Simulation summary

With HSE06-D3(BJ)//r2SCAN+rVV10, we obtain for the etch step *GaBr + *O + HBr(g) → *GaBr-Br + *O-H (HBr splitting its H-Br bond; once the site has reacted with 1 HBr) on amorphous InGaZnO4 (bare surface) (at a site with one Ga that starts bonded to O at 1.83, O at 1.86, O at 1.87 and Br at 2.28 Å, 1.16 nm² cell) (remark: not checked against measurements; one patch of a glass that a learned potential made) an adsorption energy before reaction (negative if bound) of -0.89 eV.
Calculations on Cu impurity in hexagonal NbN [P-6m2] (chemical-potential range limited by precipitation of the pure elements or by vacancies forming spontaneously, without other compounds as competing phases) with optB86b-vdW on r2SCAN geometries (remark: the same calculation in r2SCAN missed its lab check) yield an equilibrium activation energy of diffusion by Nb vacancies, from its most stable site (Nb-rich) of 5.66 eV, an equilibrium activation energy of diffusion by N vacancies, from its most stable site (Nb-rich) of 5.38 eV, an equilibrium activation energy of diffusion by Nb vacancies, from its most stable site (N-rich) of 2.98 eV and an equilibrium activation energy of diffusion by N vacancies, from its most stable site (N-rich) of 13.39 eV.
Calculations on the aqueous conversion of [Ce(C6H4O2)(OH)(H2O)4] (distorted pentagonal bipyramidal, doublet, ligand bound by 2 phenolic O) to [Ce(C6H4O2)(OH)(H2O)2] (trigonal bipyramidal, doublet, ligand bound by 2 phenolic O) (balanced by liquid water; ligand, in any protonation state: catecholate) with r2SCAN-D4/SMD//B3LYP-D4 with no outer waters (remark: not checked against measurements; Ce's f orbital was held fixed, which can move it by several kJ/mol) yield a standard Gibbs energy change at 25 °C of -2.5 kJ/mol.
Calculations on the reaction MoI* → Mo* + I* on Mo/N-terminated β-Mo2N(001) with optB88-vdW//rev-vdW-DF2 (remark: this method puts whole depositions too far uphill) yield a reaction energy (each species adsorbed separately) of -0.10 eV.
Calculations on S substituting for Co at the coincidence interface of Si-terminated CoSi2(111) with N-terminated WC-type TaN(0001) (0.86 nm² of interface per solute atom, surface cell ratio 7:12, relative rotation 10.9°, residual TaN strain -2.2% / -2.2%) with PBEsol (remark: the same calculation in r2SCAN missed its lab check; an idealized interface, with no sites tried inside the TaN; a lower structure may exist; the clean interface may be only metastable; the conductor would break within itself first; the fracture surfaces are metastable) yield a Rice-Wang change in the work of separation per solute atom (negative if embrittling) (solute on the CoSi2 fracture surface) of -1.07 eV.
With r2SCAN ΔSCF, we obtain for an O atom (neighbours Ga at 1.83 Å (which has 5 O), Ga at 1.90 Å (4 O), Zn at 1.99 Å (4 O); 1.79 Å from the defect) at an O vacancy holding one H (charge -1; as H on metal; the missing O was bonded to 2 Ga and 2 Zn; nearest metals Ga at 1.4 Å, Ga at 1.7 Å, Ga at 2.1 Å, Ga at 3.0 Å and Ga at 3.6 Å) in amorphous Ga-Zn oxide (Ga:Zn = 5:1) (remark: not checked against measurements; a learned potential made the glass; metals trap two of the electrons, and in HSE06 such forms are almost never as stable as charge +1; without the cell's charged background, about 0.2 eV higher per unit of positive charge) a core-level O 1s binding-energy shift (relative to its element's mean in the defect-free film) of -1.13 eV.
Calculations on Gd-doped wurtzite AlN with Gd on 8.33% of cation sites (Al44Gd4N48 SQS (one configuration), (0001) film strained biaxially by +3%, homogeneous +P to -P or reverse switching through the layered hexagonal structure) with r2SCAN+rVV10 (remark: not checked against measurements) yield a switching barrier of 225.9 meV per formula unit and an energy of the reversed state relative to the start, with the dopants left in place of 0.7 meV per formula unit.
Calculations on a C atom (bonded to 3 H and Ga; one of 2 alike) of intact adsorbed GaMe3 on p(2×1)-O/Mo(110) (0.5 ML, threefold hollow) (areal coverage of 0.89 per square nanometer) with r2SCAN on r2SCAN+rVV10 geometries (remark: at best metastable, as a reacted form is lower) yield a Bader charge of C (ground state) of -0.36 e, a Bader charge of C (with the core hole, counting its charge) of -1.21 e, an adsorbate's gain of Bader electrons with the core hole (which overstates the charge transfer) of 0.30 and a range of the initial-state C 1s shifts over the like atoms (highest less lowest) of 0.12 eV.
Calculations on an adlayer of Cp on Ir(111) (1.03 nm² cell) with optB88-vdW//rev-vdW-DF2 (remark: not checked against measurements) yield a mean formation energy per adsorbate (1.0 per nm², against CH4(g) and H2(g)) of 3.82 eV, a mean formation energy per adsorbate (1.9 per nm², against CH4(g) and H2(g)) of 3.96 eV, a mean formation energy per adsorbate (2.9 per nm², against CH4(g) and H2(g)) of 4.14 eV and a mean formation energy per adsorbate (3.9 per nm², against CH4(g) and H2(g)) of 4.55 eV.
With LAK on r2SCAN geometries, we obtain for a Zn atom (bonded to 5 O; 2.55 Å from the defect) at interstitial H (charge +1; as a hydroxyl; nearest metals Ga at 2.4 Å, Zn at 2.5 Å, Zn at 2.5 Å, Ga at 2.7 Å and Ga at 2.8 Å) in Ga-Zn-O in the amorphous phase (Ga:Zn at. ratio 2:1) (remark: such values missed their lab check; a learned potential made the glass) a quadrupole coupling C_Q of ⁶⁷Zn of -27.0 MHz.
Calculations on one Co atom on free-standing monolayer 1T-HfS2 with two S vacancies, one in each face and as close as they can be with HSE06+rVV10 on r2SCAN+rVV10 geometries (remark: the same calculation in r2SCAN+rVV10 missed its lab check; may not be converged) yield a binding energy (at its deepest site, against the free atom, positive if bound) of 3.63 eV, an energy relative to the free atom (at the transition state for passing through) of -2.11 eV, an energy relative to an adatom on the pristine sheet (at its deepest site) of -0.95 eV and an energy relative to an adatom on the pristine sheet (at the transition state for passing through) of 0.57 eV.
With optB86b-vdW, we obtain for a heterostructure of monolayer MoS2 on polar monolayer CuBiP2S6 (2×2 on 1×1 supercell, polar layer strained to match, polarization pointing away from MoS2, which sits on the Cu-free side) (remark: not checked against measurements) a valence band maximum relative to the vacuum above of -6.063 eV and a conduction band minimum relative to the vacuum above of -4.446 eV.
With LAK + Boltzmann transport, we obtain for CsCl-structured OsAl(110) with 1 O adatom/cell (periodic surface cell of 102 Å²) (remark: the same calculation in r2SCAN missed its lab check on pure metals; the bare face reconstructs in this cell) a diffuseness 1 - p of electron scattering (share of drift momentum lost, 0 if specular) of 0.670, an added resistivity times thickness per surface of a thick film (averaged over current directions) of 7.42 μΩ cm nm, an added resistivity times thickness per surface of a thick film (current along [001]) of 3.47 μΩ cm nm, an added resistivity times thickness per surface of a thick film (current along [1-10]) of 11.38 μΩ cm nm, a diffuse-scattering cross-section per defect of 11.6 Å² and a rise in resistivity times thickness over the clean surface's, scaled to one defect per nm² of 1.28 μΩ cm nm.
With RPBE//rev-vdW-DF2, we obtain for the dissociation of Ta(NH)I* into TaNI* and H* on N-terminated ε-TaN(10-11) an activation barrier from the adsorbed reactant of 0.99 eV.
Calculations on the dissociative attachment process e + TeOF3 → O + TeF3⁻ in the gas phase with CCSD(T)//ωB97X-D3(BJ) (remark: not checked against measurements) yield a thermochemical threshold energy at 0 K of -0.02 eV.
Calculations on the ligand transfer F* + SiCl4 → Cl* + SiFCl3, which hands Cl to the added Zr atom (originally bonded to 6 F) on β-ZrF4(100) plus one ZrF4 formula unit (surface unit cell of 1.54 nm²) with transition-state theory on ωB97M-V//r2SCAN+rVV10 (remark: r2SCAN+rVV10 missed its lab check on barriers) yield a log10 of the rate of crossing the barrier in s⁻¹ (from the gas at 1 Torr, per free site, 150 °C) of -3.4, a log10 of the rate of crossing the barrier in s⁻¹ (from the gas at 1 Torr, per free site, 250 °C) of -2.7, a log10 of the rate of crossing the barrier in s⁻¹ (from the gas at 1 Torr, per free site, 350 °C) of -2.2, a log10 of the rate constant of crossing the barrier in s⁻¹ (from the adsorbed state, 150 °C) of 3.1, a log10 of the rate constant of crossing the barrier in s⁻¹ (from the adsorbed state, 250 °C) of 4.6 and a log10 of the rate constant of crossing the barrier in s⁻¹ (from the adsorbed state, 350 °C) of 5.6.
Calculations on interstitial hydrogen diffusion in hexagonal Re [P6_3/mmc] (at the highest-energy transition state for diffusion along [001], H coordinated by 3 Re) with r2SCAN yield a vibrational energy ħω of H in the fixed host (lower of two modes across the path) of 247 meV and a vibrational energy ħω of H in the fixed host (higher of two modes across the path) of 247 meV.
With B2GP-PLYP-D3(BJ)//ωB97X-D3(BJ), we obtain for the gas-phase dissociative ionization e⁻ + ZrH3(SH) → ZrH2(SH) + H⁺ + 2 e⁻ (remark: not checked against measurements) a thermochemical threshold energy at 0 K of 16.55 eV.
Calculations on an ordered monolayer of the thiol C10H5F17S (R-SH → RS* + ½ H2, R = 1H,1H,2H,2H-perfluorodecyl) on bare Cu(111) with rev-vdW-DF2 (remark: this kind of calculation missed its lab check; without the metal adatoms that real thiolates bind) yield a packing density with the lowest energy per molecule (out of 2.6, 3.04 and 3.64) of 3.04 molecules/nm².
With HSE06 on r2SCAN geometries, we obtain for an O atom (bonded to 3 In at 2.09 to 2.12 Å) in amorphous In-Ga-Zn oxide (In:Ga:Zn = 2:1:1) (defect-free, quenched sample 3) (remark: such values missed their lab check; a learned potential made the glass) a quadrupole coupling C_Q of ¹⁷O of 4.76 MHz.
With r2SCAN-D4//PBE0-D3(BJ), we obtain for the gas-phase reaction Cu(OAc)2 → Cu(OAc) + OAc (remark: not checked against measurements) a bond dissociation enthalpy at 298 K of 371.9 kJ/mol.
Calculations on a surface Si atom (bonded to 3 Si, and to Ti of the adsorbate; 0.3 Å below the adsorbate-free surface's top heavy atom; one of 2 alike) beside reacted TiI4 (split into I3Ti (on Si) and I (on Si)) on bare Si(100) slab with p(2×2) dimer buckling (areal coverage of 0.85 per square nanometer) with r2SCAN on r2SCAN+rVV10 geometries (remark: other products may be lower) yield a Bader charge of Si (ground state) of -0.19 e, a Bader charge of Si (with the core hole, counting its charge) of -1.27 e and a range of the initial-state Si 2p3/2 shifts over the like atoms (highest less lowest) of 0.07 eV.
Calculations on gaseous InHF2 (name: difluorohydridoindium) with binary-encounter-Bethe (BEB) theory on Hartree-Fock orbitals with an ωB97M-V threshold (remark: not checked against measurements) yield an electron-impact ionization rate coefficient (Maxwellian electrons, kT = 2 eV) of 2.7e-17 m³/s, an electron-impact ionization rate coefficient (Maxwellian electrons, kT = 3 eV) of 3.7e-16 m³/s, an electron-impact ionization rate coefficient (Maxwellian electrons, kT = 5 eV) of 3.6e-15 m³/s and an electron-impact ionization rate coefficient (Maxwellian electrons, kT = 10 eV) of 2.6e-14 m³/s.
With r2SCAN, we obtain for polar orthorhombic HfO2 (space group 29) with cation-site Pb at 6.25% and compensating O vacancies on 3.12% of the O sublattice (σ = 0, Hf30Pb2O62 SQS (one configuration), homogeneous P reversal through P4_2/nmc) (remark: the same calculation in r2SCAN+rVV10 missed its lab check; the tetragonal structure is distorted; real films switch at far lower fields) an intrinsic coercive field from the path's steepest slope (forward) of 20.9 MV/cm and an intrinsic coercive field from the path's steepest slope (backward) of 13.9 MV/cm.
With rev-vdW-DF2, we obtain for the orthorhombic TiSi2 (010) surface [Fddd] (outer planes as cut: Si/Ti/Si/Si at depths of 0.0/0.7/1.4/2.1 Å, axes: 4.8 × 8.3 × 8.5 Å) (remark: not checked against measurements) a work function of 4.70 eV. In experiments on TiSi2 (Fddd), the work function is 3.95 eV.
Calculations on magnesium at an interstitial site in orthorhombic HfZrO4 [Cmmm] with DD-RSH-CAM (remark: a lower state may be missing; the carriers may be the host's own; this method missed its lab check) yield a transition level above valence band (+2/+1) of 5.79 eV and a transition level below conduction band (+2/+1) of 0.66 eV.
Calculations on magnesium-doped tetragonal ZrO2 (space group P42/nmc) with Mg on 3.12% of its cation sites and compensating vacancies on 1.56% of its O sites (epitaxially strained to the (001) plane of the polar phase at -3% biaxial strain, in its own lowest-energy orientation, single Zr31MgO63 SQS) with PBEsol (remark: the same calculation in r2SCAN+rVV10 missed its lab check) yield a mean static permittivity (at fixed strain) of 39.7, a static permittivity normal to the film (at fixed strain, with its fourfold axis along the film's normal) of 20.0, a lowest principal static permittivity (at fixed strain) of 20.0, a middle principal static permittivity (at fixed strain) of 45.3 and a highest principal static permittivity (at fixed strain) of 53.8.
Calculations on an N dangling bond (backed by two Si) near the interface of Si3N4 on Si(001) (0.1 Å into the Si from interface 2, total charge 0, reaction: N• + H2 → N-H + H) with LC-ωPBE + transition-state theory with a kT/h prefactor (remark: one path at one site in one model; the released atom ends up bonded, not free; not checked against measurements) yield a log10 of the zero-point-corrected forward rate per second (at 125 °C) of 10.2 and a log10 of the zero-point-corrected forward rate per second (at 400 °C) of 11.5.
Calculations on the gas-phase reaction RuH2(PF3)4 → RuH(PF3)4 + H with a collision-limit estimate on ωB97M-V//PBE0-D3(BJ) with Lindemann falloff (remark: not checked against measurements) yield a log10 of an upper bound on the rate constant in s⁻¹ (300 °C, in 100 Pa of N2) of -12.7.
Calculations on the gas-phase oxygen transfer Co(CO)2(NO) + N2O → CoO(CO)2(NO) + N2 with ωB97X-D3(BJ) yield a N-O distance (reacting bond in the second reactant) of 1.18 Å, a N-O Mayer bond order (reacting bond in the second reactant) of 1.74 and a Hirshfeld charge on the N at the reaction site in the second reactant of 0.22 e.
With r2SCAN, we obtain for interstitial oxygen diffusion in orthorhombic RhSi [Pnma] (remark: not checked against measurements) a migration barrier for diffusion along [010] (without zero-point energy) of 0.12 eV and a migration barrier for diffusion along [010] (with zero-point energy) of 0.09 eV.
With DD-r2SCAN + one-dimensional multiphonon theory with HSE06 coupling, we obtain for interstitial C in monoclinic HfO2 [P21/c] (net spin 0 μB at charge +4 and 1 μB at charge +3, in a metastable form at charge +3) (remark: one charge is never the lowest (negative U); from an extrapolated curve; near or past the s-wave limit, so it only shows fast capture; such values missed their lab check badly, and real capture can be far faster) a direct multiphonon capture cross-section at 300 K (electron capture at charge +4) of 1.7e-13 cm².